Calculated properties

Zr3C2O(0 1 0) slab [#12], slab thickness = 9.8 Å by HISS → work function φ 2.50 eV
W3ReS4Se4 [#25], tellurium substituting for selenium (site 2 of 2), 1 out of 8 by HSE06+D3(BJ) → total spin moment per cell 1.536 μ_B, highest spin magnetic moment among all atomic sites 0.686 μ_B
ordered In0.5Ga0.5Se [#51], cadmium substituting for indium, 1 out of 8 by vdW-DF-C09 (remark: doubtful: it includes the strain energy of another functional's geometry) → substitutional energy 0.70 eV
tilasite (CaMgAsO4F), sodium substituting for calcium, 1 out of 4 by MACE-MPA-0+D3(BJ) (machine-learned potential) → substitutional energy 4.86 eV
BaSn2Te3(1 0 0) slab [#15], slab thickness = 14.0 Å by DFT-HSE06 → E_surf 0.20 J/m2
beta-SrHN(0 1 0) slab, slab thickness = 3.9 Å by PET-MAD-S 1.6 (machine-learned potential) → E_surf 0.66 J/m2
Nb2Ru3Al [P4/mmm] by DFT-PBEsol (remark: without LO-TO splitting) → highest-frequency Γ mode without LO–TO splitting 350 cm-1
Ca3Pt2In3 [#189] by DFT-PBEsol → elastic modulus C33 52.42 GPa, elastic modulus C44 35.42 GPa, isotropic Poisson ratio (VRH) 0.312, v_L (polycrystal) 3.379 km s⁻¹, speed of sound (shear waves, polycrystal) 1.765 km s⁻¹, Debye temperature Θ_D from the average sound velocity 204.4 K
Ti3Co2Ga3(10-10) slab [#189], slab thickness = 22.8 Å by DFT-r2SCAN → average nearest-neighbor distance 2.494 angstrom, extent of the slab's atomic coordinates along the surface normal 21.71 angstrom, minimum nearest-neighbour distance 2.335 angstrom
Cu2CdSnS2Se2 [#42], chlorine substituting for selenium, 1 out of 8 by PBEsol+D3(BJ) (remark: doubtful: it includes the strain energy of another functional's geometry) → substitutional energy -0.01 eV
Rb2PdF5 [#123], oxygen substituting for fluorine (6-fold site), 1 out of 20 by TM (remark: doubtful: it includes the strain energy of another functional's geometry) → substitutional energy 2.10 eV
Ba2Mg6In(1 0 0) slab [#12], slab thickness = 21.2 Å by r2SCAN+D3(BJ) (remark: doubtful) → D(E) averaged from about 0.2 eV below to about 0.2 eV above E_F 0.575 states/eV per atom
LiNaPb2Br4Cl2 [#1] by DFT-PBEsol → energy of mixing ΔE_mix (reference states: LiNaPb2Cl6 and LiNaPb2Br6, both in space group R3) 5.032 meV per atom, orientationally averaged effective hole mass (harmonic average) 1.327 m_0
Pb2CdSSe2 [Imm2], neutral Se-on-S antisite, 30-atom cell, from the pure elements by r2SCAN+rVV10 → E_f 0.13 eV
YCuIn(10-10) slab [#189], slab thickness = 12.9 Å by DFT (LDA) → work function φ 3.57 eV
Ta3Nb2TiC6 [P1] by DFT-r2SCAN → unit-cell edge length a 3.147 angstrom, unit-cell parameter b 5.447 angstrom, c 8.322 angstrom
RbTlIn2I4 [#10] by mBEEF → average electron effective mass 0.39 m_0
Sc2Co3Ga [#194] by DFT-PBEsol → formation energy per atom -0.48 eV/atom
ordered In0.75Ga0.25Se [#8], lead substituting for indium (site 3 of 3), 1 out of 12 by rVV10 (remark: doubtful: it relaxed to a cell whose proportions differ from the given one's by over 8%) → substitutional energy 1.05 eV
CaMg2Cu4(1 0 0) slab [#139], slab thickness = 9.9 Å by SG4 → work function φ 3.89 eV
W3Se2Te4 [P3m1], N substituting for Se (site 2 of 2), 1 in 8 by r2SCAN+rVV10 → substitutional energy 1.50 eV
V6PtIn [#200] by DFT-HSE06 → D(E) averaged from about 0.4 eV below to about 0.4 eV above E_F 0.736 states/eV per atom
alpha-cristobalite germanium dioxide by DFT-HSE06 → calculated width of the largest electronic gap close to E_F 5.465 eV, calculated electronic gap between occupied and empty levels 5.465 eV; vs experiment: GeO2 (rutile, P42/mnm): optical gap = 5.35 eV (direct-allowed transition)
Pt9Zn2Sn [#123] by DFT-PBEsol → D(E) averaged from about 0.4 eV below to about 0.4 eV above E_F 0.691 states/eV per atom